the transition state of the gas-phase ligand exchange Ni(Me-amd)2 + BH3 → NiH(Me-amd) + BH2N(C(CH3)(NCH3))(CH3), singlet path, step 1 of 2; Me-amd: N,N'-dimethylacetamidinate / ωB97X-D3(BJ) (remark: spin-contaminated) / imaginary frequency ν‡ (absolute value): 103 cm-1 / r(Ni–B) for the extra bond linking the two reactants: 2.41 Å / Mayer bond index of the additional Ni–B bond joining the two reactants: 0.18 / net Hirshfeld charge on the first reactant moiety: 0.34 e / magnitude of the net spin population on the first reactant's atoms: 0.04
the transition state of the gas-phase protolysis WOF4 + (CH3)3CNH2 → WO((CH3)3CNH)F3 + HF, singlet path / ωB97X-D3(BJ) / imaginary frequency ν‡ (absolute value): 199 cm-1 / net Hirshfeld charge on the first reactant moiety: -0.18 e